- Al6PAs2Sb3 [P3m1, No. 156], -0.75% (0001) biaxial strain: r²SCAN atomic volume 25.4 Å³ per atom
- TiCr2CN2 [P3m1, No. 156]: HSE06 (remark: doubtful) atomic volume 8.7 Å³ per atom
- Ba3Au2Zn2As4 [P-3m1, No. 164]: PBEsol atomic volume 25.4 Å³ per atom
- ZrMoSiGe [Pmm2]: r²SCAN atomic volume 17.2 Å³ per atom
- BaY [P-3m1, No. 164]: PET-OMat-S (machine-learned potential) atomic volume 43.3 Å³ per atom
- ordered Sr3Si0.5Ge0.5O [Imm2, No. 44]: rev-vdW-DF2 atomic volume 26.0 Å³ per atom
- ordered ZnS0.25Se0.5Te0.25 [R3m, No. 160]: r²SCAN atomic volume 19.3 Å³ per atom
- TlSrBr3 [R3c, No. 161]: BEEF-vdW atomic volume 41.6 Å³ per atom
- RuPdNi2Si8 [P4/mmm, No. 123]: HSE06 atomic volume 14.0 Å³ per atom
- InY2AlN4 [I-4]: r²SCAN atomic volume 15.3 Å³ per atom
- LaPdGe2Si [I4mm], +1% biaxial strain in the (100) plane: MACE-MPA-0 (machine-learned potential) atomic volume 20.2 Å³ per atom
- MgInAlO4 [R3m, No. 160]: vdW-DF-cx atomic volume 11.5 Å³ per atom